DFT results

amorphous MgAl2O4, reaction Al-O + H2O → Al-OH + H-O of one molecule with one Al-O bond, at one 1.91 Å bond picked as typical, with the attacked Al bonded to 6 O, and the leaving O to 3 Al and 1 Mg at angles of 91°, 95° and 166° to the bond / rev-vdW-DF2 on r2SCAN+rVV10 geometries (remark: barely checked against measurements; a learned potential made the glass; other bonds change too; probably about 0.2 eV too low, to judge by coupled cluster on molecules; the search is unsure in glasses with a metal; includes the molecule's move from another atom, where it may react more easily) / E_act with respect to the molecule's most favorable state next to the bond: 2.51 eV
glassy Si4O5N2, reaction Si-O + H2O → Si-OH + H-O of one molecule with one Si-O bond, attack at the Si of one SiO3N1 unit, 1.62 Å bond taken as typical, leaving O shared by 2 Si with a bridging angle of 124° / PBE0-D3(BJ) on r2SCAN+rVV10 geometries (remark: a learned potential made the glass; the attacked bond doesn't fully break) / calculated band gap Eg of the simulation cell (Γ point, product): 6.68 eV
XeF2 on a Ge(100)-(2×1) slab whose dimer atoms each carry one H, coverage 0.78 per nm², reacted: split into Xe (unbound) and 2 × F (on Ge), 2 Xe-F bonds opened / r2SCAN+rVV10 (remark: not checked against measurements; other products may be lower) / reactive chemisorption energy, gas-phase reference (negative = exothermic): -5.25 eV
Li2Pd (#191) / TASK (remark: not checked against measurements; the lattice has imaginary phonons at 295 K in one or more functionals) / ρ₀λ product along a (constant mean free path approximation): 21.0 ×10⁻¹⁶ Ω m² / c-axis ρ₀λ figure of merit in the constant-mean-free-path approximation: 7.29 ×10⁻¹⁶ Ω m² / direction-averaged ρ₀λ product (constant mean free path approximation): 12.9 ×10⁻¹⁶ Ω m²